DFT results

compound & functional & distance to the nearest Re atom (at the easiest hop's saddle) [Å] & height above the clean surface's outermost atom (at the easiest hop's saddle) [Å] & Bader charge (at the easiest hop's saddle) [e] & magnitude of its Hirshfeld spin moment (at the easiest hop's saddle) [μB] \\
\hline
single Ru atom adsorbed on Re(0001) & r2SCAN+rVV10 & 2.38 & 1.89 & -0.27 & 1.24 \\